crystal  symmetry  theory  volume [Å³/atom]
C2 Hf3 N2 Ti1  R-3m  r2SCAN  11.5
B1 Nb1 W1  C2/m  r2SCAN  12.9